Simulation summary

trigonal GaNiSbS4 (#156) was studied in r2SCAN+rVV10, where its D_calc equals 4.44 g/cm^3, its E_compound − E_competing phases equals 53 meV/atom and its crystal binding energy relative to isolated atoms equals 3.80 eV/atom.
orthorhombic Fe3MnBi2BaKO10 (#44) was studied in DFT-r2SCAN, where its D_calc equals 6.82 g/cm^3 and its crystal binding energy relative to isolated atoms equals 4.74 eV/atom.